DFT results

[r2SCAN on HSE06 geometries] wurtzite GaN (space group P63mc), Mn on Ga's site next to interstitial F, charge +2, spin 1/2, about Cs symmetry, nucleus: Ga with 4 N at 1.93 to 2.04 Å, 3.24 Å from the atom with the most spin, mean of 2 alike (remark: may be spin-contaminated; the isotropic part lacks core polarization; in a test radical the isotropic part was over 25% off the all-electron value): gallium-69 contact hyperfine constant = 45.3 MHz, anisotropic part (A∥ − a_iso)/2 of the ⁶⁹Ga hyperfine interaction = 2.19 MHz
[HSE06] monoclinic Ga₂O₃, oxygen-tin pair (Oᵢ–Sn_Ga), charge 0, spin 1/2, on the Ga site with 6 O at a mean 2.00 Å, about C1 symmetry, nucleus: Ga with 5 O at 1.83 to 2.22 Å, 2.22 Å from the atom with the most spin (remark: this charge is never the stable one; the isotropic part lacks core polarization): gallium-69 contact hyperfine constant = -66.7 MHz, anisotropic part (A∥ − a_iso)/2 of the ⁶⁹Ga hyperfine interaction = -1.68 MHz